Calculated properties

Si2N2O in Cmc21, Bi on Si's site, charge -2, spin 1/2, about C1 symmetry, nucleus: N with 2 Si at 1.64 Å, 2.65 Å from the atom with the most spin | DFT-HSE06 (remark: this charge is never the stable one; the sign means little, as η is near 1) | ¹⁴N nuclear quadrupole coupling constant -1.10 MHz | η_EFG 0.94